DFT results

Calculations on MgZn₂(AsO₄)₂ (P2₁/c) with HSE06 (on a learned potential's structures, which DFT didn't relax again where its forces were small, with any size correction from that potential's own relaxations, and in HSE06's lattice) (remark: here with no correction for the supercell's size) yield a migration barrier for interstitial H in all three directions, by HSE06 of 0.881 eV. With a search for hops corrected in HSE06 (with a learned potential, which alone relaxed some or all structures), we obtain for LaNb₇O₁₉ (P321) (remark: here with no correction for the supercell's size) a migration barrier for interstitial H in all three directions, by HSE06 of 1.537 eV. With a search for hops corrected in HSE06 (with a learned potential, which alone relaxed some or all structures), we obtain for θ-Al₂O₃ a migration barrier for interstitial H in all three directions, by HSE06 of 1.308 eV.